film of SiO2 on (110) Si0.75Ge0.25 fully strained to Si, O atom (bonded to 2 Si at 1.61 to 1.62 Å with an angle of 153°; 2.5 Å from the defect's centre; 4.9 Å into the amorphous SiO2 from the other interface) at an O vacancy (charge 0; 5.5 Å into the amorphous SiO2 from the interface) in a stack by HSE06 ΔSCF (remark: atoms' shifts narrowly missed their lab check; one small model of the interface) → O 1s BE shift vs. the same atom without the defect -0.12 eV
bare β-Si3N4 (0001) surface, surface N atom (bonded to 2 Si, and to C of the adsorbate; 0.3 Å below the adsorbate-free surface's top heavy atom) beside intact adsorbed Ru(EtCp)2, surface coverage 0.67 nm⁻² by PBEsol ΔSCF on r²SCAN+rVV10 geometries (remark: its lab check passed, but had no case like this; the surface is metastable, as it has a lower form; partly dissociated, with a bond stretched by over 18%) → N 1s core ionization energy (relative to the vacuum level of the surface with no adsorbate, calibrated using one experimental peak) 403.03 eV, E_B(N 1s) − E_B(substrate N 1s) 0.22 eV
HCOOH(a) → HCOO(a) + H(a) on Ru(10-15) precovered with 2.2 trimethylenemethane/nm², 1.35 nm² cell, tmm: trimethylenemethane by rev-vdW-DF2 (remark: this method missed its lab check on clean surfaces' barriers; the layer has a lower arrangement that the search missed; the barrier may be too high, as the path starts above the reactants' lowest state; counts from the reactant's rearranged layer; the top may be too high, as its layer is in a higher form than the reactant's; the search may have missed a lower arrangement of the layer) → E_TS(covered) − E_TS(clean), both relative to the gas phase 0.26 eV
threefold-coordinated Ge atom bonded to two Ge and one O, close to the GeO2/Ge(001) interface, 0.9 Å into the Ge from interface 1, total charge 0, reaction: Ge• + HF → Ge-F + H by RPBE (remark: one path at one site in one model; an end point may not be fully relaxed; the path dips below its start; the path dips below its end; not checked against measurements) → reaction energy ΔE_r (E_FS − E_IS) 1.60 eV